First-principles data

Task: estimate the RPBE on rescaled r²SCAN geometries result for the bound H–vacancy pair, with the vacancy on the Ta site, in tantalum nitride TaN (space group P-6m2) (H coordination: 2 Ta + 4 N, incl. E_f of the Ta vacancy, μ_H from H2(g), μ_Ta from elemental Ta) (remark: not checked against measurements).
Answer: solution energy E_sol excluding zero-point energy 2.87 eV and ZPE-corrected solution energy (ZPE from r2SCAN) 3.01 eV

Q: What does r²SCAN+rVV10 give for Zr dopant on the Al sublattice at the (21-30)-plane 180° domain wall in wurtzite AlN (IDB* inversion domain boundary, kinks every 2½ unit cells, wall step by motion of these kinks, defect charge +1, 1 defect per 82 Å² of wall) (remark: not checked against measurements; uncorrected for its images' field, which can attract the wall)?
A: The energy of attraction between the defect and the domain wall (negative if they repel) is 0.052 eV and the absolute energy difference between the two domains is 0.000 eV.

Q: What does ωB97M-V/C-PCM//B3LYP-D4 give for Si-Si bond breaking by aqueous HF in the presence of acetic acid for silicon modeled as a Si(SiH3)2(OH)-SiH3 cluster (associative mechanism, 3 additional explicit waters, preformed etchant complex at 1 mol/L) (remark: this method missed its lab check)?
A: The free energy of the pre-reaction complex with respect to the isolated reactants at 25 °C is 33.2 kJ/mol, the relative Gibbs energy of TS1 (Si-F formation, 25 °C, separated reactants taken as zero) is 77.8 kJ/mol, the ΔG of the adduct intermediate with respect to the separate reactants at 25 °C is 66.7 kJ/mol, the free-energy change at 25 °C on going from the separated reactants to the second transition state (in which Si–Si breaks and H is transferred) is 95.4 kJ/mol and the G_rel of the product complex (25 °C, reference: infinitely separated reactants) is -81.1 kJ/mol.

Q: What does r²SCAN+rVV10 on r²SCAN geometries give for an isolated Ca atom dissolved in a-SiOC (9% C, no H) (charge state 0, ground-state site in each structural model, averaged over models) (remark: not checked against measurements; the glass is a bond-switching model)?
A: The heat of solution relative to bulk Ca is -1.81 eV and the insertion energy relative to an isolated Ca atom is -4.04 eV.

Task: estimate the harmonic transition-state theory on r²SCAN+rVV10//rev-vdW-DF2 result for the reaction CH3CH(CH3)NC(CH2)NC(CH3)CH3* → CH3CH(CH2)NC(CH2)NC(CH3)CH3* + H* on Ni/Si-terminated NiSi(111) (remark: the same calculation in rev-vdW-DF2 missed its lab check on barriers).
Answer: base-10 logarithm of the forward reaction rate constant in s⁻¹ at 200 °C -5.0, base-10 logarithm of the forward reaction rate constant in s⁻¹ at 300 °C -1.8 and base-10 logarithm of the forward reaction rate constant in s⁻¹ at 400 °C 0.4

Task: estimate the PBEsol with a finer k-mesh on r²SCAN+rVV10 geometries result for a shorted metal-ferroelectric-metal structure of Pca2_1 Hf0.5Zr0.5O2(001) with Hf-terminated HfN(111) as top and bottom electrodes (NaCl-type HfN strained onto a cation-ordered film of 8 cation planes, sharp-interface monodomain model, polarization relative to the cubic CaF₂-type structure) (remark: the same calculation in HSE06 missed its lab check; the electrode is strained by up to 5.3%; the film became distorted at an interface).
Answer: φ_Bn at the interface where P points from the electrode into the film 0.73 eV, electron SBH at the interface on the head side of the polarization vector 0.45 eV, Φ_p (P pointing away from the interface) 3.29 eV and hole barrier height for polarization directed toward the interface 3.57 eV

Q: What does LAK on r²SCAN geometries give for an O atom (bonded to 1 Ga and 3 Zn; 3.92 Å from the defect) at interstitial H (charge -1; as H on metal; nearest metals Zn at 1.7 Å, Zn at 1.7 Å, Zn at 2.9 Å, Ga at 3.0 Å and Zn at 3.3 Å) in amorphous mixed oxide of indium, gallium and zinc in the atomic proportions 1:3:6 (remark: such values missed their lab check; a learned potential made the glass; usually not the lowest form at this charge; includes a lasting rearrangement of the glass)?
A: The ¹⁷O quadrupolar coupling constant C_Q is 2.87 MHz.

Q: What does r²SCAN+rVV10 give for perovskite-type CaTiO3 with 1 Mg on the Ti sublattice and 1 vacancy on the O sublattice per 8 formula units (most favorable arrangement found, cell and ions relaxed, space group P1, referred to pseudo-cubic axes a ≤ b ≤ c) (remark: not checked against measurements; includes local shifts around the defects)?
A: The average polar shift of Ti in the a direction is 0.006 Å, the average b-axis polar displacement of titanium atoms is 0.047 Å and the avg. Ti polar shift ∥ c is 0.013 Å.

Task: estimate the r²SCAN+SOC result for the lutetium copper silicide LuCu2Si2 (space group I4/mmm) (r²SCAN geometry).
Answer: average Fermi velocity 8.74 ×10⁵ m/s

Task: estimate the HSE06-D3//r²SCAN+rVV10 result for CH4 adsorbed on hydroxylated wurtzite ZnO(0001), with 5.6 bridging OH per nm² (coverage 0.92 per nm², intact) (remark: not checked against measurements; the slab has an unscreened polarization field).
Answer: ΔE_ads (negative means binding) -0.23 eV

Q: What does DFT-HSE06 give for the aluminum interstitial in β-Si3N4 (space group P6_3/m) (atoms exchanged with reservoirs of the pure elements) (remark: a lower state may be missing; the guest may have taken a host atom's site; not checked against measurements)?
A: The defect formation energy at the valence band maximum (q = 0) is 4.50 eV and the defect formation energy at the valence band maximum (q = -1) is 8.65 eV.

Task: estimate the RPBE on rescaled PBEsol geometries result for the open step along [11-2] on the (111) surface of Al (space group Fm-3m) (unreconstructed, one layer high) (remark: the same calculation in r2SCAN+rVV10 missed its lab check).
Answer: step formation energy β per unit length extrapolated to infinite terrace width from 5.7–14.2 Å wide terraces 80.1 meV/Å

Task: estimate the DD-PBE0 result for one F atom replacing one O atom in amorphous In-Ga-Zn oxide (In:Ga:Zn atomic ratio 2:3:1) (O site, first coordination shell in the undefected structure: 2 Ga (1.86, 1.87 Å) + 1 In (2.30 Å)) (remark: a learned potential made the glass; not checked against measurements; one site in one model).
Answer: V_O filling energy per ½F2 (charge 0 vacant, +1 occupied, ε_F at the CBM, negative if energy is released) -4.10 eV and V_O filling energy per ½F2 (charge +2 vacant, +1 occupied, ε_F at the CBM, negative if energy is released) -5.14 eV

Task: estimate the transition-state theory on optB88-vdW//r²SCAN+rVV10 result for HfI4 adsorbed on W native oxide, modeled as a-WO3 with 4.1 OH/nm² (1.46 nm² surface unit cell) (remark: not checked against measurements; one patch of a glass that a learned potential made).
Answer: k_B T² d ln k_des/dT for molecular desorption at 250 °C 1.24 eV, 150 °C rate constant for desorption as the intact molecule, as log10(k/s⁻¹) 3.0, 250 °C rate constant for desorption as the intact molecule, as log10(k/s⁻¹) 5.8, 350 °C rate constant for desorption as the intact molecule, as log10(k/s⁻¹) 7.7 and 450 °C rate constant for desorption as the intact molecule, as log10(k/s⁻¹) 9.1

Q: What does PBE0-D3(BJ) give for the gas-phase reaction SeHI → Se + HI?
A: The magnitude of the imaginary frequency at the transition state is 866 cm⁻¹, the Se···H separation in the TS structure for the bond undergoing scission is 2.361 Å, the Se···I separation in the TS structure for the bond undergoing scission is 2.597 Å and the length of the incipient I-H bond at the first-order saddle point is 1.641 Å.

Q: What does PBEsol on r²SCAN+rVV10 geometries give for a shorted metal-ferroelectric-metal structure of Pca2_1 Hf0.5Zr0.5O2(111) with Mo-terminated MoN(0001) as top and bottom electrodes (6-cation-plane slab with ordered cations, MoN in the NiAs structure epitaxially strained to the slab, atomically abrupt contacts, no domain walls, zero of polarization at cubic fluorite) (remark: the same calculation in HSE06 missed its lab check; the electrode is strained by up to 5.4%)?
A: The φ_Bn at the interface where P points from the electrode into the film is 1.20 eV, the electron SBH at the interface on the head side of the polarization vector is 0.97 eV, the Φ_p (P pointing away from the interface) is 2.81 eV and the hole barrier height for polarization directed toward the interface is 3.05 eV.

Q: What does r²SCAN+rVV10 give for Pca2₁ ZrO2 with Ga on 12.5% and Ta on 12.5% of the cation sites (unstressed, disorder represented by a single Zr24Ga4Ta4O64 quasirandom cell)?
A: The average effective coordination number of O is 3.1 and the average first-shell bond length of O is 2.096 Å.

Q: What does optB88-vdW//rev-vdW-DF2 give for protonation of adsorbed acac by CH3OH* to form Hacac* and CH3O* on Rh(111) (Hacac: acetylacetone (enol), acac: acetylacetonate) (remark: the same calculation in rev-vdW-DF2 missed its lab check; a lower minimum lies just before the saddle)?
A: The activation energy E_a (reference: reactants adsorbed separately) is 0.22 eV.

Q: What does r²SCAN on r²SCAN+rVV10 geometries give for a surface Ru atom (bonded to 3 H and 9 Ru, and to N of the adsorbate; 0.1 Å above the adsorbate-free surface's top heavy atom) beside intact adsorbed N2H4 on Ru(0001) with 1 ML of H in fcc sites (areal coverage of 0.99 per square nanometer)?
A: The ground-state partial charge on Ru from Bader analysis is 0.29 e and the q_Bader(Ru) with the core hole (hole charge included) is -0.02 e.

Task: estimate the harmonic transition-state theory on RPBE//rev-vdW-DF2 result for the elementary step SiClN(CH3)2* + * → SiN(CH3)2* + Cl* on NiSi2(111) with Si termination.
Answer: base-10 logarithm of the forward reaction rate constant in s⁻¹ at 200 °C 11.4, base-10 logarithm of the forward reaction rate constant in s⁻¹ at 300 °C 11.9, base-10 logarithm of the forward reaction rate constant in s⁻¹ at 400 °C 12.2 and lg(k_rev/s⁻¹) at 300 °C, site-normalised, unit coverages 9.8

Task: estimate the PBEsol on HSE06 geometries result for the model's 2 O atoms bonded to two Ga in the β-Ga2O3 in a stack of amorphous-SiO2/β-Ga2O3(010) stack (remark: atoms' shifts narrowly missed their lab check; one small model of the interface).
Answer: mean initial-state O 1s binding-energy shift (relative to the mean line inside the β-Ga2O3) -1.42 eV, lowest initial-state O 1s binding-energy shift (relative to the mean line inside the β-Ga2O3) -1.53 eV and highest initial-state O 1s binding-energy shift (relative to the mean line inside the β-Ga2O3) -1.31 eV

Q: What does rev-vdW-DF2 give for the TiSi(210) surface reaction CHC* → C2* + H* (Si-terminated slab, cell edges b < c < a) (remark: not checked against measurements)?
A: The reaction energy for separately adsorbed reactants and products is 0.46 eV.

Task: estimate the RPBE//rev-vdW-DF2 result for atomic I adsorbed on Sc/Si-terminated ScSi(010) (axes c < a < b) (remark: the same calculation in rev-vdW-DF2 missed its lab check on binding energies; the program warned about an electronic state).
Answer: Gibbs free energy change on adsorption (harmonic) at 200 °C and 10 Pa -2.46 eV, Gibbs free energy change on adsorption (harmonic) at 300 °C and 10 Pa -2.26 eV and Gibbs free energy change on adsorption (harmonic) at 400 °C and 10 Pa -2.06 eV

Q: What does DFT-r2SCAN give for interstitial P in TiSi2 (space group Fddd) (another low site, P takes a site of Si and pushes that atom out, P next to 5 Si and 5 Ti, host Si displaced off the lattice sites, 0.21 Å from the nearest ideal Si site) (remark: not checked against measurements; a lower, broken-up form of the interstitial isn't counted)?
A: The relative energy (above r2SCAN's most stable site, which has P next to 4 Si and 4 Ti, host Si displaced off the lattice sites; without zero-point energy) is 0.04 eV.

Q: What does harmonic transition-state theory on r²SCAN+rVV10//rev-vdW-DF2 give for the surface reaction Al(N(CH3)2)3(ads) + TiF4(ads) → Al(N(CH3)2)3F(ads) + TiF3(ads) on Al-terminated γ-TiAl(110) (remark: the same calculation in rev-vdW-DF2 missed its lab check on barriers; the slab's lower magnetic state isn't used)?
A: The log10 of the forward rate constant in s⁻¹ at 200 °C, per site at unit coverages is -0.5, the log10 of the forward rate constant in s⁻¹ at 300 °C, per site at unit coverages is 1.9 and the log10 of the forward rate constant in s⁻¹ at 400 °C, per site at unit coverages is 3.7.

Q: What does HISS give for an O vacancy near the interface of SiO2 on Si0.5Ge0.5(001) strained to Si (4.5 Å into the amorphous SiO2 from interface 2, at a site bonded to 2 Si) (remark: one site in one model; one charge is only metastable; not converged with the cell's size; the same calculation in HSE06 missed its lab check)?
A: The E(+2/+1) − E_V, with E_V of Si0.5Ge0.5 is -0.33 eV and the E(+2/0) − E_V, with E_V of Si0.5Ge0.5 is -1.26 eV.

Q: What does r²SCAN-D4//ωB97X-D3(BJ) give for the gas-phase dissociative ionization e⁻ + InHMeCl → InMeCl + H⁺ + 2 e⁻ (remark: not checked against measurements)?
A: The thermochemical threshold at 0 K is 16.36 eV.

Task: estimate the PBEsol ΔSCF on r²SCAN geometries result for boron substituting for silicon next to fluorine substituting for oxygen in N2 O1 Si2 (space group Cmc2_1) (charge 0, atom: F with 1 Si at 1.61 Å, part of the defect) (remark: such values missed their lab check, which had only other elements).
Answer: F 1s core-level shift with respect to F_O in the +1 charge state -2.76 eV

Q: What does B2GP-PLYP-D3(BJ)//ωB97X-D3(BJ) give for the gas-phase dissociative ionization e⁻ + IrCp(C2H4)2 → IrCp(C2H4) + C2H4⁺ + 2 e⁻ (remark: not checked against measurements)?
A: The thermochemical threshold at 0 K is 12.56 eV.

Q: What does ωB97M-V//ωB97X-D3(BJ) give for the gas-phase release of a singly charged chlorine cation from TiCl3⁺ to form TiCl2 (remark: not checked against measurements)?
A: The energy change on dissociation at 0 K is 8.20 eV.

Task: estimate the DFT-r2SCAN result for an In atom (bonded to 5 O; to 6 O without the defect; 3.88 Å from the defect) at interstitial H (charge -1; as H on metal; nearest metals Zn at 1.7 Å, Ga at 1.7 Å, Ga at 3.1 Å, In at 3.4 Å and In at 3.4 Å) in non-crystalline InGaZnO4 (remark: not checked against measurements; a learned potential made the glass; usually not the lowest form at this charge; includes a lasting rearrangement of the glass; without the cell's charged background, about 0.2 eV higher per unit of positive charge; with the core hole its sign may differ).
Answer: In 1s BE shift (initial state only) vs. mean In BE of the defect-free film -0.21 eV and defect-induced initial-state shift in the In 1s binding energy of the same atom -0.10 eV

Task: estimate the r²SCAN+rVV10 result for the reaction [C2H3O2]* + AlMe2(OiPr) → Me* + [C2H3O2]AlMe(OiPr)* (AlMe2(OiPr) = isopropoxodimethylaluminium) at a full inhibitor layer of acetic acid (bound by AcOH + OH* → C2H3O2* + H2O; 5.4 per nm²), less one molecule per cell, on amorphous Al2O3 surface with an OH density of 7.2 nm⁻² (1.11 nm² surface unit cell) (remark: not checked against measurements; an unconfirmed saddle; one patch of a glass that a learned potential made; the reference layer relaxed to a lower form; the slab has a lower form).
Answer: E_TS − E(separated reactants) 0.37 eV and barrier height measured from the adsorbed state 2.06 eV